Q: What does TASK on r²SCAN geometries give for AlP:C (F-43m, N_C = 7.6×10²⁰ cm⁻³, 3.12% of P sites) (periodic array of neutral dopants, at the undoped r2SCAN lattice, no spin-orbit coupling) (remark: the same calculation in HSE06 missed its lab check)?
A: The optical effective mass of holes m*_opt is 0.644 m₀ and the bare plasma energy is 1.28 eV.

Q: What does HSE06 on r²SCAN geometries give for Tl-substituted Si3Ge (P-4m2, 6.25% of Ge atoms replaced, dopant density 7.5×10²⁰ cm⁻³) (ordered alloy, periodic array of neutral dopants, at the undoped r2SCAN lattice, no spin-orbit coupling) (remark: this method missed its lab check)?
A: The optical effective mass of holes m*_opt is 0.351 m₀ and the bare plasma energy is 1.72 eV.

Task: estimate the HSE06 on r²SCAN+rVV10 geometries result for HfS2 (P-3m1) with N replacing 5.56% of the S atoms, i.e. 1.7×10²¹ N atoms per cm³ (bulk layered crystal, periodic array of neutral dopants, at the undoped r2SCAN+rVV10 lattice, no spin-orbit coupling) (remark: this method missed its lab check).
Answer: optical effective mass of holes m*_opt 0.898 m₀ and bare plasma energy 1.59 eV

Task: estimate the TASK on r²SCAN geometries result for GaAlAs2 (P-4m2) with Si on 1.56% of the As sites (3.4×10²⁰ cm⁻³) (ordered alloy, periodic array of neutral dopants, at the undoped r2SCAN lattice, no spin-orbit coupling) (remark: the same calculation in HSE06 missed its lab check).
Answer: optical effective mass of holes m*_opt 0.496 m₀ and bare plasma energy 0.975 eV

Task: estimate the TASK on r²SCAN geometries result for AlAs (F-43m) with Zn on 6.25% of the Al sites (1.4×10²¹ cm⁻³) (periodic array of neutral dopants, at the undoped r2SCAN lattice, no spin-orbit coupling) (remark: the same calculation in HSE06 missed its lab check).
Answer: optical effective mass of holes m*_opt 0.569 m₀ and bare plasma energy 1.82 eV

Q: What does TASK on r²SCAN geometries give for Fd-3m diamond doped to a level of 5.5×10²¹/cm³ by replacing 3.12% of its C with B (periodic array of neutral dopants, at the undoped r2SCAN lattice, no spin-orbit coupling) (remark: the same calculation in HSE06 missed its lab check)?
A: The optical effective mass of holes m*_opt is 0.512 m₀ and the bare plasma energy is 3.86 eV.

Q: What does DFT (r2SCAN) give for InSb (F-43m) with C on 1.56% of the Sb sites (2.3×10²⁰ cm⁻³) (periodic array of neutral dopants, at the undoped r2SCAN+rVV10 lattice, no spin-orbit coupling) (remark: the same calculation in HSE06 missed its lab check)?
A: The optical effective mass of holes m*_opt is 0.373 m₀ and the bare plasma energy is 0.913 eV.

Task: estimate the LAK on r²SCAN geometries result for GaP (F-43m) with Mg on 3.12% of the Ga sites (7.7×10²⁰ cm⁻³) (periodic array of neutral dopants, at the undoped r2SCAN lattice, no spin-orbit coupling) (remark: the same calculation in HSE06 missed its lab check).
Answer: optical effective mass of holes m*_opt 0.515 m₀ and bare plasma energy 1.44 eV